Calculated properties

Task: estimate the the filling of voids (a learned potential's choice of filling) result for CrAs2O7 [P1] (element: Na).
Answer: sodium uptake in atoms per formula unit 1